Computed values

According to PBEsol+DMFT, CrCo3Rh5 (space group Imm2) has a largest screened d-shell local moment in the paramagnetic phase of 0.797 Bohr magnetons, a max. d-shell μ_inst of 2.368 Bohr magnetons and a quasiparticle mass enhancement of 1.850. At the PBEsol level, Zr substituting for Fe (Zr_Fe) in Co2FeSi (space group Fm-3m) (1 in every 8 substituted) shows a density of states N(E) averaged over approximately EF ± 0.4 eV of 1.037 states/eV per atom, a spin polarization around the Fermi energy of -61.43 %, a net spin magnetic moment per cell of 37.58 Bohr magnetons and a maximum atom-resolved spin moment of 2.744 Bohr magnetons. According to HSE06, a (010)-oriented CsVCl6 surface (space group C2/m) (13.8 Å slab) has a CBM depth below vacuum of 6.0 eV. At the r2SCAN level, a (100)-oriented Ti5Pd surface (space group Cmmm) (8.7 Å slab) shows a density of states N(E) averaged over approximately EF ± 0.2 eV of 1.400 states/eV per atom. At the HSE06 level, a (11-20)-oriented Pb2Cd2SnSe5 surface (space group R-3m) (6.3 Å slab) (remark: doubtful) shows a computed band-gap energy of 0.2 eV. According to HSE06, ordered Sr0.75Ca0.25Al2 (space group P3m1) has a density of states N(E) averaged over approximately EF ± 0.4 eV of 0.408 states/eV per atom. At the r2SCAN level, a (001)-oriented TiNiP surface (space group Pnma) (10.3 Å slab) shows a γ_surf of 2.3 J m⁻². At the PET-OMAD-S+D3(BJ) (machine-learned potential) level, ZrSe2Cl2 (space group C2/m) shows a formation energy of -1.4 eV atom⁻¹. According to rev-vdW-DF2, BiAs2SbSe2Te4 (space group Pm) (remark: doubtful: the cells may differ in a second way, such as a distortion that only some of them made, so their differences needn't come from the stated change) has an energy relative to the composition-weighted average of Bi3SbSe2Te4 and As3SbSe2Te4 in their R3m forms of 18.60 meV per atom. At the PBEsol level, Sn substituting for Ga (Sn_Ga) in Mg2Rh5GaB2 (space group P4/mbm) (1 in every 4 substituted) shows a density of states N(E) averaged over approximately EF ± 0.4 eV of 0.268 states/eV per atom. At the PBEsol level, a (001)-oriented VPt5Ni6 surface (space group Immm) (5.6 Å slab) shows a total magnetic moment per atom of 0.2 μ_B/atom. At the PBEsol level, the (101) surface of BaNiSi (space group P4/nmm) (11.1 Å film) shows a density of states N(E) averaged over approximately EF ± 0.2 eV of 0.768 states/eV per atom. At the PET-OMAD-S+D3(BJ) (machine-learned potential) level, Na3Ca3Sb2Bi (space group P-62m) shows a volume of 27 Å³/atom. According to PBEsol, a neutral Li-on-Ti antisite defect (Li_Ti) (site 3 of 3) in LiTi3O6 (space group R3) (calculated in a cell of 40 atoms) has a density of states N(E) averaged over approximately EF ± 0.4 eV of 0.343 states/eV per atom, a spin polarization around the Fermi energy of 9.62 %, a net spin magnetic moment per cell of 0.681 Bohr magnetons and a maximum atom-resolved spin moment of 0.078 Bohr magnetons. According to r2SCAN, As substituting for Se (As_Se) (site 4 of 4) in a sheet of Ge6SnSe8 (1 in every 16 substituted) has a net spin magnetic moment per cell of 1 Bohr magnetons and a maximum atom-resolved spin moment of 0.164 Bohr magnetons. According to PBEsol, SrAu2ZnSn (space group I-4m2) has a formation energy of -0.5 eV atom⁻¹.